First-principles data

Q: What does r²SCAN on HSE06 geometries give for the N–Sr complex (N_O–Sr_La) in hexagonal La₂O₃ (charge +3, spin 1/2, on the O site with 4 La at a mean 2.39 Å, about C1 symmetry, nucleus: La with 7 O at 2.34 to 2.78 Å, 3.78 Å from the atom with the most spin, mean of 2 alike) (remark: the isotropic part lacks core polarization)?
A: The isotropic ¹³⁹La hyperfine coupling a is 15.8 MHz and the axial ¹³⁹La hyperfine coupling b (A∥ = a + 2b) is 2.85 MHz.

Task: estimate the RPBE-D3//r²SCAN+rVV10 result for adsorption structure of NO on bare, non-hydroxylated β-Si₃N₄(0001) (coverage 0.67 per nm², intact) (remark: not checked against measurements; the surface is metastable, as it has a lower form).
Answer: adsorption energy (negative if bound) -1.72 eV

Task: estimate the r²SCAN ΔSCF on r²SCAN+rVV10 geometries result for a surface O atom (bonded to H and Zr; accepting an H bond from O; 0.4 Å above the adsorbate-free surface's top heavy atom) beside intact adsorbed EtCOOH on hydroxylated monoclinic ZrO₂ (1̄11) facet with 4.5 μ-OH groups per nm² (coverage 0.75 per nm²) (remark: its lab check passed, but had no case like this; at best metastable, as a reacted form is lower; a bond of the surface opens).
Answer: core-level O 1s binding energy (from the vacuum level of the adsorbate-free surface, calibrated to one measured line) 536.43 eV, core-level O 1s binding-energy shift (relative to the substrate's own line) 1.77 eV, initial-state part of the O 1s shift (relative to the substrate's own line) 0.48 eV and final-state (screening) part of the O 1s shift (relative to the substrate's own line) 1.29 eV

Q: What does optB88-vdW on rev-vdW-DF2 geometries give for an ordered monolayer of the sulfonic acid C4H10O3S (R-SO3H → RSO3* + ½ H2, R = butyl) on bare (110) surface of RuAl (remark: not checked against measurements; r2SCAN+rVV10's magnetism here may be an artefact; a small difference, which magnifies errors)?
A: The reaction energy per added molecule (on going from 3.19 to 3.99 per nm², negative if favourable) is -2.1 eV.

Task: estimate the r²SCAN result for an O atom (bonded to 1 In and 2 Ga; to 2 In and 2 Ga without the defect; 3.05 Å from the defect) at interstitial H (charge +1; as a hydroxyl; nearest metals Ga at 2.4 Å, Zn at 2.5 Å, Ga at 2.8 Å, Zn at 2.9 Å and Ga at 3.1 Å) in a-InGaZnO (In:Ga:Zn = 3:2:1) (remark: not checked against measurements; a learned potential made the glass; without the cell's charged background, about 0.2 eV higher per unit of positive charge; with the core hole its sign may differ).
Answer: initial-state O 1s binding-energy shift (relative to its element's mean in the defect-free film) 0.86 eV and initial-state O 1s binding-energy shift (relative to the same atom without the defect) -0.49 eV

Q: What does DD-r²SCAN give for a Bi substitutional on Al in alpha-Al₂O₃ (net spin 0 μB at charge 0 and 1 μB at charge -1)?
A: The transition level above valence band (0/-1) is 8.08 eV and the transition level below conduction band (0/-1) is 2.07 eV.

Task: estimate the optB88-vdW//rev-vdW-DF2 result for the reaction TaF5* → TaF4* + F* on Si-terminated TaSi2(10-12) precovered with 6.5 I per nm² (1.53 nm² cell) (remark: the same calculation in rev-vdW-DF2 missed its lab check on clean surfaces' barriers; the search may have missed a lower arrangement of the layer; it binds differently on the clean surface).
Answer: energy of the transition state less that on the clean surface, both relative to the gas 1.27 eV

Task: estimate the DD-PBE0 result for an O vacancy holding one H in amorphous In-Sn oxide (In:Sn = 1:1) (mean over sites) (remark: a learned potential made the glass; not checked against measurements; some of its traps are shallow in r2SCAN, and may ionise in a larger cell; leaves out sites that trap nothing; at some sites another trap is over 1 eV lower).
Answer: transition level below conduction band (+1/-1) -0.54 eV and transition level below conduction band (+1/-1, after any downhill hop at each charge) -0.92 eV

Q: What does HSE give for the C–Y complex (C_O–Y_Hf) in ferroelectric orthorhombic HfO₂ (in its lowest form at each charge) (remark: the supercell may bias an open shell's anisotropy; its two charges lie on unlike sites or axes; a charge isn't stable at this strain; not checked against measurements)?
A: The transition level above the valence band top at -2% biaxial strain in the (001) plane (0/-1) is 2.724 eV and the transition level above the valence band top at -1% strain under uniaxial stress along [100] (0/-1) is 3.266 eV.

Task: estimate the PBE0-D3(BJ)//ωB97X-D3(BJ) result for the gas-phase dissociative electron attachment e⁻ + Y(NH2)(OiPr)2 → Y(NH2)(OiPr) + OiPr⁻ (remark: not checked against measurements).
Answer: thermochemical threshold energy at 0 K 3.04 eV

Q: What does r²SCAN ΔSCF on r²SCAN+rVV10 geometries give for a surface O atom (bonded to Si, and to Mn of the adsorbate; 0.3 Å below the adsorbate-free surface's top heavy atom) beside the adsorbed product of the step O-Mn(EtCp)* + H2S → O-Mn(SH)* + EtCpH (earlier: Mn(EtCp)2 binds at O-H and loses EtCp as EtCpH) on α-cristobalite SiO₂(101) surface with 4.9 single silanol groups per nm² (coverage 0.61 per nm²) (remark: its lab check passed, but had no case like this; the product may have lower forms)?
A: The core-level O 1s binding energy (from the vacuum level of the adsorbate-free surface, calibrated to one measured line) is 535.97 eV, the core-level O 1s binding-energy shift (relative to the substrate's own line) is -2.01 eV, the initial-state part of the O 1s shift (relative to the substrate's own line) is -1.52 eV and the final-state (screening) part of the O 1s shift (relative to the substrate's own line) is -0.49 eV.

Q: What does RPBE//rev-vdW-DF2 give for the reaction Al(CH3CH(CH2)CH3)Cl* → AlCl* + CH3CH(CH2)CH3* on Al/Cu-terminated η2-CuAl(001) (axes b < c < a) (remark: this method puts whole depositions too far uphill)?
A: The reaction energy (each species adsorbed separately) is 0.19 eV.